Calculated properties

With the RPA on formation and cohesion (on r2SCAN's orbitals), we obtain for Sc₂Co₃Al₉ in C2/c, No. 15 a cohesive energy in the random-phase approximation of 4.08 eV/atom. With the RPA on formation and cohesion (on r2SCAN's orbitals), we obtain for Zr3N4 in C2/m a cohesive energy in the random-phase approximation of 6.91 eV/atom.